DFT results

formula & space group & system & theory & remark & result \\
\hline
aluminum nitride & - & Ca$_{Al}$–H$_{i}$ complex, spin state with total moment 0 μB for defect charge 0 and 1 μB for defect charge -1, metastable form of the defect at charge -1 & DD-r²SCAN & one charge is never the lowest (negative U); one vibration describes it poorly; from an extrapolated curve; such values missed their lab check & Huang–Rhys factor in charge state -1, starting from the geometry of charge state 0 20 \\
CH$_{3}$CH$_{2}$CH$_{3}$/Ir(100) adsorption system & - & - & rev-vdW-DF2 & this method missed its lab check & adsorption energy, with more negative values meaning stronger binding -0.45 eV; formation energy relative to CH$_{4}$(g) and H$_{2}$(g) 0.88 eV \\
fluorinated (-111) facet of m-ZrO$_{2}$ carrying 18.0 F per square nanometre & - & reaction Zr* + 4 F* + 4 HCl(g) → Zr vacancy + ZrCl4(g) + 4 HF(g) at a top Zr atom (originally bonded to 6 F; already out on the surface, 6.4 Å from its lattice site), rebuilt surface, 1.33 nm² simulation cell & r²SCAN+rVV10 & this method missed its lab check on which materials etch; the surface has many rebuilt forms, and lower ones may exist; the surface is metastable, as it has a lower form & ΔE$_{overall}$ per atom removed 3.32 eV \\
low-cristobalite SiO$_{2}$ (101) facet carrying trimethylsilyloxy groups at 2.4/nm² and OH at 2.4/nm² & - & C atom (in a molecule with no bond to the surface; bonded to 2 H, O and C; one of 4 alike) of intact adsorbed Si(OEt)4, adsorbed at a surface density of 0.61 × 10¹⁴ per cm² & r²SCAN on r²SCAN+rVV10 geometries & one of several forms of this termination & ground-state q$_{Bader}$(C) 0.45 e; Q$_{Bader}$ of C (final state, incl. core-hole charge) -0.56 e; screening electrons gained by the adsorbate with the core hole (Bader count, which overstates charge transfer) 0.06; spread of initial-state C 1s binding-energy shifts over like sites (maximum minus minimum) 0.14 eV \\
adsorbed H$_{2}$O$_{2}$ on the rhodium (111) surface already bearing 1.9 methylcyclopentadienyl groups per square nanometer & - & A = 1.57 nm² & r²SCAN+rVV10//rev-vdW-DF2 & the same calculation in rev-vdW-DF2 missed its lab check on clean surfaces; the slab's lower magnetic state isn't used & adsorption energy, with more negative values meaning stronger binding -0.85 eV \\
rutile GeO2 & P42/mnm & Mo on Ge's site, charge +1, spin 1/2, about D2h symmetry, nucleus: Ge with 6 O at 1.85 to 1.92 Å, 2.94 Å from the atom with the most spin, mean of 2 alike & r²SCAN on HSE06 geometries & - & atomic spin population (Voronoi partitioning) 0.019 electrons \\
orthorhombic GeAsSe & #52 & point defect Ag$_{i}$ & HSE06 & this charge state isn't settled & d$_{min}$(Ag–Se), q = +1 2.55 angstrom; d$_{min}$(Ag–Se), q = -1 2.55 angstrom; d$_{min}$(Ag–Se), q = -2 2.54 angstrom \\
SiH$_{3}$SiHSiH$_{3}$ adsorbed on Si-terminated RhSi(011) (MnP type, axes b < a < c) carrying 12.6 preadsorbed Si per nm² & - & A = 1.58 nm² & r²SCAN+rVV10//rev-vdW-DF2 & the same calculation in rev-vdW-DF2 missed its lab check on clean surfaces; an adsorbate has partly split; the search may have missed a lower arrangement of the layer; the clean surface was searched harder than the layer & adsorption energy penalty vs. the clean surface (positive = weaker binding) 1.11 eV \\